Computed values

Calculations on an O atom (bonded to 1 In, 1 Ga and 2 Zn; 2.80 Å from the defect) at an O vacancy holding one H (charge +1; as H on metal; the missing O was bonded to 1 Ga and 3 Zn; nearest metals Ga at 1.9 Å, Zn at 2.1 Å, Zn at 2.7 Å, Zn at 3.3 Å and Zn at 3.4 Å) in amorphous InGaZnO4 of low density (5.53 g/cm³) with r2SCAN meta-GGA (remark: not checked against measurements; a learned potential made the glass; without the cell's charged background, about 0.2 eV higher per unit of positive charge; with the core hole its sign may differ) yield an initial-state O 1s core-level shift (CLS) from the mean O binding energy in the defect-free film of 0.78 eV and an initial-state O 1s core-level shift (CLS) from the same atom's binding energy in the pristine structure of 0.02 eV.